Calculated properties

We ran PET-MAD-S 1.6 (machine-learned potential) on ScHfZn4 (P4/mmm) and found that its bulk modulus K is 87 GPa.

We ran SevenNet-l3i5 (machine-learned potential) on Zr6CuGa (Pm-3) and found that its bulk modulus K is 93 GPa.